{"compound": "Co6USc3Ge2", "space_group": "No. 156", "method": "PBEsol+SOC", "volume [Å³/atom]": 13.7}
{"compound": "Pt3W", "space_group": "No. 123", "method": "BEEF-vdW", "ΔH_f [eV/atom]": -0.21}
{"compound": "Ga2MgSrBaP4", "space_group": "No. 8", "method": "SevenNet-l3i5 (machine-learned potential)", "bulk elastic modulus [GPa]": 47}
{"compound": "Co2Al2Pb", "space_group": "P-3m1", "method": "hybrid DFT (HSE06)", "mean density of states in a window of roughly ±0.2 eV centred on E_F [states/eV per atom]": 0.429}
{"compound": "MoTi5CrN7", "space_group": "No. 160", "method": "hybrid DFT (HSE06)", "magnetic moment [Bohr magnetons per atom]": 0.17}
{"compound": "V2NbZrGe2", "space_group": "No. 99", "method": "rSCAN", "remark": "doubtful: it includes the strain energy of another functional's geometry", "ΔH_f [eV/atom]": -0.65}
{"compound": "C2H3P", "space_group": "No. 36", "system": "at 1.5 GPa", "method": "r2SCAN+D3(BJ)", "remark": "without LO-TO splitting", "maximum zone-center phonon frequency (no LO-TO splitting) [1/cm]": 3050}
{"compound": "Co2FeIr12", "space_group": "No. 87", "method": "PET-OMat-S (machine-learned potential)", "shear modulus (VRH average) [GPa]": 186.7, "E_Hill [GPa]": 452.1, "elastic stiffness c11 [GPa]": 476.8, "elastic stiffness c12 [GPa]": 143.5, "elastic stiffness c13 [GPa]": 167.9, "elastic stiffness c33 [GPa]": 431.1}
{"compound": "Hg2CdS2Se", "space_group": "No. 36", "system": "at 3 GPa", "method": "DFT-PBEsol", "volume [Å³/atom]": 25.2}
{"compound": "AlGaBAs2P", "space_group": "No. 1", "system": "P1 configuration, 50% heteroatomic pairs", "method": "hybrid DFT (HSE06)", "calculated energy band gap [eV]": 1.30}
{"compound": "Al3Ag3Zr2Sc", "space_group": "No. 38", "method": "PBEsol+SOC", "ΔH_f [eV/atom]": -0.33}
{"compound": "SrGeBr6", "space_group": "No. 166", "method": "DFT (r2SCAN)", "mass density [g/cm3]": 3.573, "average nearest-neighbor distance [Å]": 2.578, "a [Å]": 11.69, "cell length c [Å]": 7.530, "Br-site bond distance averaged over the first neighbor shell [Å]": 2.505}